Simulation summary

formula & symmetry & case & theory & calculated electronic band gap [eV] \\
\hline
AgCu2Ti & I-4m2 & - & DFT-HSE06 & 0.00 \\
VP₄ & C2/c & -2.4% biaxial strain in the (100) plane & DFT-HSE06 & 0.00 \\